initially clean ZrN(100) after adsorption of 4.8 I atoms per nm², A = 0.84 nm² per surface cell; RPBE//r2SCAN+rVV10; work function (WF) 5.15 eV; Δφ vs. the unmodified surface 3.02 eV
α-quartz SiO2 in P3221, trigonal, Li–Ge defect pair (Li_i–Ge_Si), charge-state-specific ground-state geometry; r2SCAN meta-GGA (remark: not checked against measurements); trace of the relaxation volume tensor for q = -1, E_F at the VBM 37.1 Å³; ΔV_rel (q = -1, E_F = E_C) 22.2 Å³; sensitivity of the defect formation energy to biaxial tensile strain in the (001) plane, charge state -1, electron chemical potential at the VBM -186 meV/%; minimum ∂E_form/∂ε over orientations, uniaxial tension along [100] with lateral relaxation, charge state -1, Fermi level at E_v -106 meV/%; maximum strain derivative of the defect formation energy over orientations, uniaxial tension along [100], charge state -1, Fermi level at the VBM -29 meV/%
gaseous Hf(CH3CH(CH3)O)Cl3; ωB97X-D3(BJ); μ 3.82 D
aqueous conversion of [Ni(C2H3O2)3(H2O)3]⁻ (octahedral, triplet, ligand bound by 3 carboxyl O) to [Ni(C2H3O2)3(H2O)2]⁻ (octahedral, triplet, ligand bound by 4 carboxyl O), balanced by liquid water; ligand, in any protonation state: acetate; PBE0-D3(BJ)/SMD//B3LYP-D4 with no outer waters (remark: not checked against measurements); ΔG°(25 °C) -0.8 kJ/mol
Cu(dmap)2 adsorbed on Al-terminated θ-CuAl2(001) precovered with 10.9 O per nm², 1.83 nm² cell, dmap: 1-dimethylamino-2-propoxide; r2SCAN+rVV10//rev-vdW-DF2 (remark: the same calculation in rev-vdW-DF2 missed its lab check on clean surfaces; the surface itself rearranges; the layer rearranges into a higher form than its reference, and a lower one may exist; an adsorbed state may be short-lived; it may split as it lands; the layer has a lower arrangement that the search missed); adsorption energy E_ads (negative = bound) -3.88 eV
decomposition of adsorbed Ru(C2H5)Cl(CO)3 to adsorbed RuCl(CO)3 and adsorbed C2H5 on Al/Ru-terminated RuAl(110); RPBE//rev-vdW-DF2 (remark: a ligand is bound by another atom than usual); E_TS − E_IS, with the adsorbed reactant as initial state 1.69 eV
Sc-V co-doped Pbcn HfO2 (6.25 cat.% Sc, 6.25 cat.% V), cell and ions relaxed to zero stress, single Hf28Sc2V2O64 SQS cell; r2SCAN+rVV10; cell volume normalized per cation site 35.87 Å³
a-In-Zn-O (cation ratio In:Zn = 1:3), O atom (bonded to 2 In and 2 Zn; 3.18 Å from the defect) at interstitial H (charge +1; as a hydroxyl; nearest metals Zn at 2.4 Å, Zn at 2.4 Å, Zn at 2.6 Å, In at 2.6 Å and In at 2.9 Å); HSE06 on r2SCAN geometries (remark: such values missed their lab check; a learned potential made the glass); ¹⁷O NMR quadrupolar coupling parameter C_Q 2.43 MHz
a-Ga-Zn-O (cation ratio Ga:Zn = 1:5), Zn atom (bonded to 4 O; 3.84 Å from the defect) at interstitial H (charge +1; as a hydroxyl; nearest metals Zn at 2.3 Å, Zn at 2.4 Å, Zn at 2.4 Å, Ga at 2.6 Å and Zn at 3.1 Å); r2SCAN meta-GGA (remark: such values missed their lab check; a learned potential made the glass; includes a lasting rearrangement of the glass); QCC C_Q for Zn-67 17.7 MHz; quadrupole asymmetry parameter η 0.60
gaseous Co(CO)(NO)(PF3), name: carbonyl(nitrosyl)(trifluorophosphine)cobalt; G0W0@ωB97X-D3(BJ)//ωB97X-D3(BJ) (remark: not checked against measurements; spin-contaminated); IE of occupied level 7, numbered from the top with degenerate levels merged 9.9 eV; IE of occupied level 8, numbered from the top with degenerate levels merged 10.4 eV; IE of occupied level 9, numbered from the top with degenerate levels merged 13.4 eV; IE of occupied level 10, numbered from the top with degenerate levels merged 13.6 eV; IE of occupied level 11, numbered from the top with degenerate levels merged 14.9 eV; IE of occupied level 12, numbered from the top with degenerate levels merged 15.8 eV
bixbyite In2O3, N interstitial (N_i), overall spin moment 1 μB when the defect charge is +4, 0 μB when it is +3, metastable arrangement when it is +3; HSE06 hybrid DFT (remark: the same atoms are lower as another defect; the host also self-traps holes; such barriers missed their lab check, and real ones can be far lower); height of the crossing point above the initial-state minimum in the configuration coordinate diagram, hole capture at q = +3 0.26 eV
wurtzite ZnO alloyed with Na and B at 16.7% and 16.7% of the cation sites, respectively, zero stress, one Zn32Na8B8O48 SQS supercell, coherent switching path through the planar layered-hexagonal structure; r2SCAN meta-GGA (remark: not checked against measurements); ferroelectric switching barrier 149.5 meV per formula unit; energy of the polarization-reversed state with respect to the starting state, for a fixed dopant arrangement 7.9 meV per formula unit; P_s along c (ΔP/2) 87.8 μC/cm²
a single Sb adatom on Ta(110); transition-state theory on RPBE with r2SCAN+rVV10's prefactor (remark: the same calculation in r2SCAN+rVV10 missed its lab check on barriers); hopping rate per path in the easiest direction at 25 °C 84000 s⁻¹; hopping rate per path in the easiest direction at 100 °C 2.5e+06 s⁻¹; hopping rate per path in the easiest direction at 250 °C 1.2e+08 s⁻¹; hopping rate per path in the easiest direction at 400 °C 1e+09 s⁻¹
a-Ga-Zn-O (cation ratio Ga:Zn = 1:2), Ga atom (bonded to 5 O; to 4 O without the defect; 3.71 Å from the defect) at an O vacancy with one H 2.1 Å away (charge +1; as H on metal; the missing O was bonded to 3 Ga; the metals nearest to the vacant site are Ga at 1.9 Å, Ga at 2.2 Å, Ga at 2.4 Å, Zn at 2.6 Å and Zn at 2.7 Å); r2SCAN meta-GGA (remark: not checked against measurements; a learned potential made the glass; without the cell's charged background, about 0.2 eV higher per unit of positive charge; with the core hole its sign may differ); initial-state chemical shift of the Ga 1s binding energy from its mean in the defect-free film 0.21 eV; initial-state ΔBE(Ga 1s) vs. the same atom without the defect 0.28 eV
the gas-phase protolysis AlCl2F + HF → AlClF2 + HCl; transition-state theory with Eckart tunneling on PW6B95-D3(BJ)//ωB97X-D3(BJ) (remark: the same calculation in ωB97M-V missed its lab check on rates; in ωB97M-V at 300 °C it's limited by collisions, so only an upper bound; overstated, as the saddle lies below the reactants); common logarithm of the high-pressure limiting rate coefficient in cm³ molecule⁻¹ s⁻¹ at 100 °C -9.3; common logarithm of the high-pressure limiting rate coefficient in cm³ molecule⁻¹ s⁻¹ at 200 °C -9.3; common logarithm of the high-pressure limiting rate coefficient in cm³ molecule⁻¹ s⁻¹ at 300 °C -9.5; common logarithm of the high-pressure limiting rate coefficient in cm³ molecule⁻¹ s⁻¹ at 400 °C -9.8
a-In-Zn-O (cation ratio In:Zn = 5:1), In atom (neighbours O at 2.11, 2.15, 2.15 and 2.27 Å; H at 1.83 Å; nearest metal Zn at 3.12 Å; 1.83 Å from the defect) at an O vacancy holding one H (charge +1; as H on metal; the missing O was bonded to 3 In; nearest metals In at 2.0 Å, In at 2.3 Å, In at 2.3 Å, Zn at 3.0 Å and In at 3.4 Å); LAK ΔSCF on r2SCAN geometries (remark: not checked against measurements; a learned potential made the glass; without the cell's charged background, about 0.2 eV higher per unit of positive charge); In 3d chemical shift in binding energy, referenced to the average of all In sites in the defect-free film 0.35 eV
adsorbate layer of OH on NiAl(100) with Al termination, lateral cell area: 1.0 nm²; r2SCAN+rVV10//rev-vdW-DF2 (remark: not checked against measurements); mean reaction energy per adsorbate for forming the adlayer from H2O(g) and H2(g), at 14.1 nm⁻² -1.76 eV
CdTe:N (F-43m, N_N = 9.0×10²⁰ cm⁻³, 6.25% of Te sites), ordered doping with neutral centers, lattice parameters constrained to undoped r2SCAN+rVV10 values, excluding spin-orbit coupling; HSE06 on r2SCAN geometries (remark: this method missed its lab check); increase in the optical gap ΔE_g,opt 0.013 eV; free-hole optical mass m_opt 0.668 m_0; intraband plasma frequency 1.37 eV
interfacial Zn in Mo(110)/bcc Ta(110) matched in a coincidence cell, solute coverage 1 atom per 0.63 nm², 9:8 coincidence cell, 19.5° rotation, Ta strained 1.1% and 1.1%; GGA-PBEsol (remark: the same calculation in r2SCAN missed its lab check; an idealized interface, with no sites tried inside the Ta; an atom of the conductor has entered the other material); Δ(2γ_int) per solute atom in the Rice-Wang model, solute on the Ta fracture surface (negative = embrittling) -1.56 eV
oxygen vacancy in amorphous In–Si–O (In:Si = 14:1), average of 3 sites, O surrounded by 2 In + 1 Si, Fermi level set to the CBM, referenced to ½O2; HSE06 hybrid DFT (remark: a learned potential made the glass; not checked against measurements; some of its traps are shallow in r2SCAN, and may ionise in a larger cell); energy required to form the defect in charge state 0 4.67 eV
amorphous oxide with a metal composition of In:Ga:Zn = 1:3:6, Zn atom (bonded to 4 O; 3.46 Å from the defect) at an O vacancy (charge 0; the missing O was bonded to 1 Ga and 3 Zn; nearest metals Zn at 1.5 Å, Ga at 1.6 Å, Zn at 2.0 Å, Zn at 2.7 Å and Zn at 3.5 Å); r2SCAN meta-GGA (remark: not checked against measurements; a learned potential made the glass; with the core hole its sign may differ); initial-state chemical shift of the Zn 1s binding energy from its mean in the defect-free film -0.17 eV; initial-state ΔBE(Zn 1s) vs. the same atom without the defect -0.12 eV
thermal AB-cycle ALD of Mo5Si3 (A = MoCl5, B = SiH3N(CH3)2) on Si-terminated Mo5Si3(110), doses: 10 Pa for 2 s then 100 Pa for 10 s, with 5 s purges; a mean-field microkinetic model on r2SCAN+rVV10//rev-vdW-DF2 (worse than guessing on published processes) (remark: this model missed its lab check; some by-products' volatility is assumed; saturation is unsure, as dense layers rebuild the surface; no growth of Mo5Si3; that may be false, as this functional puts deposition too far uphill); net growth per cycle (GPC) of Mo at 100 °C 0.00 atoms/nm²; net growth per cycle (GPC) of Si at 100 °C -0.0081 atoms/nm²
β-Ga2O3, Zn–Fe defect pair (Zn_Ga–Fe_Ga), charge +2, spin 3, on the Ga site with 4 O at a mean 1.84 Å and the Ga site with 6 O at a mean 2.00 Å, about C1 symmetry, nucleus: Fe with 6 O at 1.78 to 2.16 Å, part of the defect and with the most spin; r2SCAN on HSE06 geometries (remark: the ground state is unsure); Voronoi spin population of the atom 3.416 electrons
Ga vacancy near the interface of SiO2 on the polar faces of GaN, 1.2 Å into the GaN from interface 2 (N-face (000-1) GaN against SiO2), site bonded to 4 N; HSE06 hybrid DFT (remark: one site in one model; the defect moves or rebonds away from this site); total spin magnetisation in charge state -1 2 μ_B; minimum N–N distance across the vacancy (q = -1) 2.83 angstrom; largest local magnetic moment by Hirshfeld analysis, on N, charge state -1 0.72 μ_B
gaseous MoOCl2, name: dichlorooxomolybdenum; binary-encounter-Bethe (BEB) theory on G0W0 levels//ωB97X-D3(BJ) (remark: not checked against measurements); total cross section for ionization by electron impact at 70 eV 12.8 Å²; total cross section for ionization by electron impact at 100 eV 12.5 Å²; total cross section for ionization by electron impact at 200 eV 9.97 Å²; total cross section for ionization by electron impact at 500 eV 5.90 Å²; total cross section for ionization by electron impact at 1000 eV 3.58 Å²
monoclinic HfO2(010) between TiN(001) electrodes with 7.5 more O per nm², Hf atom (bonded to 6 O at 1.99 to 2.17 Å; 2.0 Å from the defect's centre; 3.1 Å into the monoclinic HfO2(010) from the electrode's outer plane) at an O vacancy (4.1 Å into the monoclinic HfO2(010) from the electrode's outer plane) in a stack; r2SCAN ΔSCF (remark: atoms' shifts narrowly missed their lab check; one small model of the interface; includes a wider rearrangement of the stack; atoms move off their sites; the defect has rebonded away from its first site; a lower structure may be missing; the oxide's binding energies are probably too high); Hf 4f BE shift vs. HfF4(g) (solid from E_F, gas from E_vac) -8.60 eV
clean AlN(000-1)-2×2 with Al adatoms, reaction GaCl3(g) → GaCl2* + Cl* (dissociative adsorption; GaCl2 goes to the N rest atom and Cl to the Al adatom) at an adatom and the nearest rest atom (bare Al and bare N), 1.00 nm² cell; r2SCAN+rVV10; q_B(reacting N, TS) -2.16 e; q_B(reacting Al, TS) 2.46 e; q_B(reacting Ga, TS) 1.28 e; q_B(reacting Cl, TS) -0.76 e
reaction Mo((CH3)3CN)2* → Mo(CH3C(CH2)(CH3)N)((CH3)3CN)* + H* on Mo/Si-terminated tetragonal MoSi2(110); optB88-vdW//rev-vdW-DF2 (remark: the same calculation in rev-vdW-DF2 missed its lab check); E_TS − E_IS, with the adsorbed reactant as initial state 1.62 eV
InGaZnO4 in a low-density amorphous state at 5.24 g/cm³, In atom (bonded to 5 O; 3.83 Å from the defect) at an O vacancy with one H 2.1 Å away (charge -1; as H on metal; the missing O was bonded to 2 Ga and 1 Zn; the metals nearest to the vacant site are Ga at 1.4 Å, Ga at 1.4 Å, Zn at 1.9 Å, Ga at 3.8 Å and In at 3.8 Å); r2SCAN meta-GGA (remark: such values missed their lab check, which had only other elements; a learned potential made the glass; metals trap two of the electrons, and in HSE06 such forms are almost never as stable as charge +1); ¹¹⁵In NQCC (C_Q) 260 MHz; quadrupole asymmetry parameter η 0.37
F-terminated Si(100)-(2×1) (one F per dimer atom), C atom (in C6H16NSi; bonded to H, N and 2 C; one of 2 alike) of reacted SiH3(NiPr2) (split into C6H16FNSi (with F from the slab, with no bond to the surface) and H (on Si)), at a coverage of 0.85/nm²; r2SCAN on r2SCAN+rVV10 geometries (remark: other products may be lower); C Bader charge (ground state) 0.42 e; QTAIM charge of C in the presence of the core hole, including the hole's charge -0.70 e; Bader electron gain ΔN of the adsorbate in response to core ionization (overestimates the transferred charge) 0.07
bare m-HfO2(001) surface, surface Hf atom (bonded to 4 O, and to N of the adsorbate; 1.0 Å below the adsorbate-free surface's top heavy atom) beside reacted SiH(NMe2)3 (split into C4H13N2Si (on Hf and O) and C2H6N (on Hf)), at a coverage of 0.95/nm²; r2SCAN+rVV10 (remark: the surface is metastable, as it has a lower form; other products may be lower); Hf-O bond length (min) 1.99 angstrom; maximum bond distance r_max(Hf–O) 2.26 angstrom; length of the Hf-N bond to the adsorbed species 2.03 angstrom
cubic perovskite TiSrO3, Rh-on-Ti substitution (Rh_Ti); r2SCAN meta-GGA; rhodium Bader net charge at a total defect charge of +2 2.00 e; rhodium Bader net charge at a total defect charge of +1 1.86 e; rhodium Bader net charge at a total defect charge of 0 1.68 e; rhodium Bader net charge at a total defect charge of -1 1.45 e